We ran r2SCAN meta-GGA on U5ON3 (space group P3m1) and found that its density is 15.31 g/cm³, its cohesive energy is 6.49 eV/atom and its states at Fermi level is 0.843 per eV per atom.
We ran r2SCAN meta-GGA on hexagonal ZrRuB (space group P-62m) and found that its magnetic moment is 0.00 μB/atom.
When marcasite-type iron diphosphide is calculated with DD-r²SCANH, the calculated band gap is 1.10 eV. As measured, it has a band gap of 0.4 eV (C18).
When cubic LiZrRuH<sub>6</sub> (space group F-43m) is calculated with r2SCAN meta-GGA, the density is 4.78 g/cm³, the energy above competing phases is 9 meV/atom, the cohesive energy is 3.45 eV/atom and the states at Fermi level is 0.39 per eV per atom.
We ran r2SCAN meta-GGA on CaBe2Ge2-type ThCo<sub>2</sub>P<sub>2</sub> and found that its lead of parallel spins with both orders on one structure is -1.0 meV per magnetic atom, its change of the lead of parallel spins for each 1% more volume is -0.03 meV per magnetic atom, its size of the moments with parallel spins over that in the opposed order is 1.01 and its excess volume of parallel spins over the opposed order is 0.00 %.
When orthorhombic K<sub>2</sub>Ag<sub>2</sub>GeS<sub>4</sub> (space group Fddd) is calculated with r²SCAN+rVV10, the density is 3.77 g/cm³, the energy above competing phases is -12 meV/atom and the cohesive energy is 3.52 eV/atom.
We ran GGA-PBE on NaVO2 (space group R-3m) and found that its magnetic moment is 0.00 μB/atom.
We ran r²SCAN+U on Na3VNF5 (space group P-1) and found that its calculated band gap is 2.00 eV.
When orthorhombic SrLaO<sub>2</sub>Br (space group Cmmm) is calculated with r²SCAN+D3, the volume is 22.3 Å³/atom.
When elpasolite Cs2NaBiF6 (space group Fm-3m) is calculated with r2SCAN meta-GGA, the bulk modulus is 37 GPa.
We ran HSE06 hybrid DFT on triclinic VBr<sub>3</sub> (vanadium tribromide) (space group P-1) and found that its band gap by HSE06 is 2.26 eV.
When hexagonal Lu<sub>3</sub>BeSiAsS<sub>6</sub> (space group P6<sub>3</sub>) is calculated with r²SCANh, the magnetic moment is 0.00 μB/atom.
When orthorhombic NiIr<sub>4</sub> (space group Immm) is calculated with r2SCAN meta-GGA, the shear modulus is 189 GPa and the Young's modulus is 479 GPa.
When hexagonal LiMnF<sub>3</sub> (space group P6<sub>3</sub>22) is calculated with r²SCAN+U, the formation energy is -3.02 eV/atom.
When LuIr(BO3)2 (space group R-3) is calculated with r2SCAN meta-GGA, the volume is 10.2 Å³/atom.
We ran r²SCAN+U on MnCr2O4 (space group Fd-3m) and found that its largest atomic moment is 4.02 μB, its magnetisation is 0.15 T and its lead of parallel spins over the best other order is -25.4 meV per magnetic atom. As measured, MnCr2O4 (Fd-3m) has a saturation moment per atom of 0.171 μB (spinel, 4 K).
We ran r2SCAN meta-GGA on hexagonal Sc<sub>3</sub>CoPd<sub>2</sub>Al<sub>3</sub> (space group P-62m) and found that its magnetic moment is 0.13 μB/atom.
When cubic Rb<sub>4</sub>Te (space group Pm-3m) is calculated with GGA-PBE, the density is 2.08 g/cm³, the energy above competing phases is 94 meV/atom, the cohesive energy is 1.61 eV/atom and the states at Fermi level is 0.29 per eV per atom.
When orthorhombic Te<sub>2</sub>SO<sub>7</sub> (space group Pmn2<sub>1</sub>) is calculated with r²SCAN+rVV10, the calculated excess of a free layer's least direct gap over its band gap is 0.20 eV, the depth of a free layer's highest filled level below the vacuum's is 8.56 eV, the step in the vacuum level across a free layer is 0.00 eV, the calculated excess of a free layer's band gap over the crystal's is -0.04 eV and the net moment of a free layer is 0 μB per nm².
When AuGaO2 (space group I41/a) is calculated with r²SCAN+rVV10, the bulk modulus is 66 GPa.
When orthorhombic Cs<sub>5</sub>Nb<sub>2</sub>S<sub>4</sub>Cl<sub>9</sub> (space group Immm) is calculated with r²SCAN+rVV10, the shear modulus is 9 GPa and the Young's modulus is 23 GPa.
We ran r2SCAN meta-GGA on hexagonal Os (osmium) (space group P6/mmm) (no spin) and found that its formation energy is 1.23 eV/atom.
When NaFe2F6 (space group P1) (start: HSE06) is calculated with G0W0 from HSE06, the band gap by G0W0 from HSE06 is 3.89 eV, the least direct gap within one spin by G0W0 from HSE06 is 5.88 eV, the splitting of the conduction edge between the spins by G0W0 from HSE06 is 2.00 eV and the splitting of the valence edge between the spins by G0W0 from HSE06 is 2.29 eV.
When monoclinic In<sub>2</sub>Ti<sub>3</sub>TeO<sub>12</sub> (space group C2) is calculated with PBEsol, quasi-harmonic to first order, the mean linear thermal expansion at 300 K by PBEsol is 6.5 10⁻⁶/K, the mean linear thermal expansion from 300 to 1000 K by PBEsol is 7.9 10⁻⁶/K and the mean Grüneisen parameter at 300 K by PBEsol is 1.12.